DFT results

Crystal & System & Theory & Remark & Initial-state Zn 2p binding energy shift relative to the same atom in the defect-free structure [eV] & Final-state term of ΔE$_{B}$(Zn 2p) relative to the same atom in the defect-free model [eV] \\
\hline
amorphous InGaZnO$_{4}$ with an amorphous Al$_{2}$O$_{3}$ overlayer & Zn atom (bonded to 3 O at 1.84 to 1.99 Å; 4.0 Å from the defect's centre; 0.4 Å into the amorphous InGaZnO4 from the interface) at N on O's site with added H (charge +5; spin moment 1 μB; 3.7 Å into the amorphous InGaZnO4 from the interface) in a stack & PBEsol ΔSCF on HSE06 geometries & atoms' shifts narrowly missed their lab check; one small model of the interface; includes a wider rearrangement of the stack; an unsure alignment; atoms move off their sites & 2.03 & -0.22 \\